[r²SCAN] AuBa2Ge3Pd4 (space group No. 115): spectral width of the indefinite-permittivity range = 0.00 eV, avg. Im ε_inter for λ from 800 to 2500 nm = 34
[r²SCAN] AuGaZr2 (space group No. 123): spectral width of the indefinite-permittivity range = 0.00 eV, avg. Im ε_inter for λ from 800 to 2500 nm = 34
[r²SCAN] BiMg4Ni (space group No. 71): spectral width of the indefinite-permittivity range = 0.00 eV, avg. Im ε_inter for λ from 800 to 2500 nm = 34
[r²SCAN] Y4Rh2IrCu (space group P4/mmm): spectral width of the indefinite-permittivity range = 0.00 eV, avg. Im ε_inter for λ from 800 to 2500 nm = 34
[r²SCAN] InMgZn (space group No. 194): spectral width of the indefinite-permittivity range = 0.00 eV, avg. Im ε_inter for λ from 800 to 2500 nm = 91
[r²SCAN] Pt3Sc2Si2 (space group No. 55): spectral width of the indefinite-permittivity range = 0.02 eV, avg. Im ε_inter for λ from 800 to 2500 nm = 12
[r²SCAN] AuLa2Rh (space group No. 166): spectral width of the indefinite-permittivity range = 0.00 eV, avg. Im ε_inter for λ from 800 to 2500 nm = 25
[r²SCAN] Rh3Zn2Al (space group Cmmm): spectral width of the indefinite-permittivity range = 0.00 eV, avg. Im ε_inter for λ from 800 to 2500 nm = 15
[r2SCAN+rVV10] Bi5Pt (space group No. 8): spectral width of the indefinite-permittivity range = 0.00 eV, avg. Im ε_inter for λ from 800 to 2500 nm = 67
[r²SCAN] Al4Pd2SrY (space group No. 38): spectral width of the indefinite-permittivity range = 0.00 eV, avg. Im ε_inter for λ from 800 to 2500 nm = 31
[r²SCAN] Ga2PdSr2Zn (space group No. 72): spectral width of the indefinite-permittivity range = 0.00 eV, avg. Im ε_inter for λ from 800 to 2500 nm = 28
[r²SCAN] Mg4Pt5Ta (space group No. 123): spectral width of the indefinite-permittivity range = 0.00 eV, avg. Im ε_inter for λ from 800 to 2500 nm = 43
[r²SCAN] CaGeRhSi2 (space group No. 107): spectral width of the indefinite-permittivity range = 0.00 eV, avg. Im ε_inter for λ from 800 to 2500 nm = 50
[r2SCAN+rVV10] Ba2Sb (space group No. 139): spectral width of the indefinite-permittivity range = 0.27 eV, avg. Im ε_inter for λ from 800 to 2500 nm = 4.4
[r²SCAN] Au3In4Sr2Zn (space group No. 115): spectral width of the indefinite-permittivity range = 0.00 eV, avg. Im ε_inter for λ from 800 to 2500 nm = 26
[r²SCAN] Au2IrLa5 (space group No. 55): spectral width of the indefinite-permittivity range = 0.00 eV, avg. Im ε_inter for λ from 800 to 2500 nm = 45